DFT results

formula	symmetry	system	method	result
ThIrSn	P-62m	element: Sn	PBEsol, harmonic	root-mean-square displacement of Sn along one axis at 298 K by PBEsol 0.069 Å
Cl1 F3 Rb1 Sb1	I-42m, No. 121	-	DFT (r2SCAN)	highest vibration at Γ, without the longitudinal shift 568 cm⁻¹; strongest Raman line between 120 and 400 cm⁻¹ 166 cm⁻¹; scattering efficiency of the strongest Raman line between 120 and 400 cm⁻¹ 8.4 10⁻⁹ per cm and steradian; scattering efficiency of all the Raman lines between 120 and 400 cm⁻¹, longitudinal ones aside 42.6 10⁻⁹ per cm and steradian; share of the strongest Raman line between 120 and 400 cm⁻¹ in the spectrum's area 2 %